DFT results

monoclinic ZrO2 (P21/c), Cl on O's site next to interstitial H, charge +1, spin 1/2, on the O site with 3 Zr at a mean 2.09 Å, about C1 symmetry
functional: HSE06
remark: this charge is never the stable one
integrated spin density summed over all Cl sites: 0.02 electrons
integrated spin density summed over all H sites: 0.04 electrons
integrated spin density summed over all O sites: 0.25 electrons
integrated spin density summed over all Zr sites: 0.69 electrons